Calculated properties

PBEsol gives a neutral Li-on-P antisite defect (Li(P)) in LiEuPSe4 in Ama2 (periodic cell with 28 atoms) an average outward movement of the atoms coordinating the defect site of 0.259 Å and a maximum displacement of a host atom from its unrelaxed position of 1.161 Å.
r2SCAN predicts that a neutral Si vacancy in BaMg4Ge2Si in P4/mmm (32-atom cell) has an average outward movement of the atoms coordinating the defect site of -0.029 Å and a maximum displacement of a host atom from its unrelaxed position of 0.035 Å.
HSE06 predicts that a neutral Se vacancy (next to 6 Pb) in Pb2CdSe3 in P-3m1 (24-atom cell) has an average outward movement of the atoms coordinating the defect site of -0.092 Å and a maximum displacement of a host atom from its unrelaxed position of 0.092 Å.
HSE06 predicts that a neutral La monovacancy (V(La)) in LaSc3O6 in R3 (periodic cell with 40 atoms) has an average outward movement of the atoms coordinating the defect site of 0.101 Å and a maximum displacement of a host atom from its unrelaxed position of 0.293 Å.
r2SCAN gives a neutral Zr-on-Al antisite defect (Zr(Al)) in Zr3IrRhNiAl3 in P3 (periodic cell with 27 atoms) an average outward movement of the atoms coordinating the defect site of 0.068 Å and a maximum displacement of a host atom from its unrelaxed position of 0.166 Å.
r2SCAN predicts that a neutral Mg monovacancy (V(Mg)) (next to 2 Cu, 2 La and 8 Mg) in Mg4LaCu in P-62m (periodic cell with 54 atoms) has an average outward movement of the atoms coordinating the defect site of -0.021 Å and a maximum displacement of a host atom from its unrelaxed position of 0.241 Å.
r2SCAN predicts that a neutral Al monovacancy (V(Al)) in Ga4AlSb5 in I-4m2 (periodic cell with 50 atoms) has an average outward movement of the atoms coordinating the defect site of -0.260 Å and a maximum displacement of a host atom from its unrelaxed position of 0.262 Å.
r2SCAN gives a neutral Pd-on-Sb antisite defect (Pd(Sb)) in TiPd5Sb in P4/mmm (periodic cell with 28 atoms) an average outward movement of the atoms coordinating the defect site of 0.002 Å and a maximum displacement of a host atom from its unrelaxed position of 0.026 Å.
r2SCAN gives a neutral N monovacancy (V(N)) (site 1 of 8) in Y4Sc3InN8 in R3m (periodic cell with 48 atoms) an average outward movement of the atoms coordinating the defect site of 0.051 Å and a maximum displacement of a host atom from its unrelaxed position of 0.089 Å.
r2SCAN predicts that a neutral Mn monovacancy (V(Mn)) in MnCo2Sn in P4/mmm (periodic cell with 32 atoms) has an average outward movement of the atoms coordinating the defect site of -0.004 Å and a maximum displacement of a host atom from its unrelaxed position of 0.126 Å.
r2SCAN gives a neutral Ge monovacancy (V(Ge)) in Y3PtAl3Ge2 in P-62m (periodic cell with 27 atoms) an average outward movement of the atoms coordinating the defect site of -0.048 Å and a maximum displacement of a host atom from its unrelaxed position of 0.098 Å.
r2SCAN gives a neutral Ga-on-As antisite (site 4 of 4) in GaAl3As4 in P3m1 (32-atom cell) an average outward movement of the atoms coordinating the defect site of 0.049 Å and a maximum displacement of a host atom from its unrelaxed position of 0.084 Å.
PBEsol gives a neutral Zn vacancy in Cu2ZnSiSe2Te2 in Fmm2 (32-atom cell) an average outward movement of the atoms coordinating the defect site of -0.166 Å and a maximum displacement of a host atom from its unrelaxed position of 0.305 Å.
r2SCAN gives a neutral Sr monovacancy (V(Sr)) in Sr3Ga3Ge2TaO14 in P321 (periodic cell with 46 atoms) an average outward movement of the atoms coordinating the defect site of 0.200 Å and a maximum displacement of a host atom from its unrelaxed position of 0.559 Å.
r2SCAN gives a neutral Al monovacancy (V(Al)) in LaAu4ZnAl2 in R-3m (periodic cell with 32 atoms) an average outward movement of the atoms coordinating the defect site of 0.015 Å and a maximum displacement of a host atom from its unrelaxed position of 0.171 Å.
r2SCAN predicts that a neutral Ag-on-Pd antisite defect (Ag(Pd)) in WPd2Ag in P4/mmm (periodic cell with 32 atoms) has an average outward movement of the atoms coordinating the defect site of 0.019 Å and a maximum displacement of a host atom from its unrelaxed position of 0.031 Å.